At the PET-OMAD-S (machine-learned potential) level, alpha-Ga (+0.5% uniaxial strain along [100]) shows an energy relative to the unstrained cell of 0.068 meV/atom and a uniaxial stress, positive in tension of 0.234 GPa.